DFT results

Crystal  System  Theory  H–N distance (bond formed in the reaction) [Å]  Mayer bond order of the H–N bond formed in the reaction
reactant complex of the gas-phase protolysis Sc(Me-amd)3 + N2H4 → Sc(Me-amd)2(NH2NH) + HMe-amd  singlet; HMe-amd: N,N'-dimethylacetamidine, Me-amd: N,N'-dimethylacetamidinate  ωB97X-D3(BJ)  2.12  0.00